PET-MAD-S 1.6 (machine-learned potential) gives K$_{2}$ThSnS$_{4}$ (space group #10) a shear modulus (Hill average) of 25.58 GPa, a Young's modulus (Hill average) of 62.68 GPa, a Poisson's ratio (Hill average) of 0.225, a longitudinal speed of sound in a polycrystal of 4.181 km/s, a transverse speed of sound in a polycrystal of 2.490 km/s and an elastic Debye temperature of 270.2 K.